{"compound": "ordered Sn1.5Ge1.5N4", "space_group": "Imm2", "method": "PET-OMat-S+D3(BJ) (machine-learned potential)", "Debye temperature from elastic constants [K]": 598.8}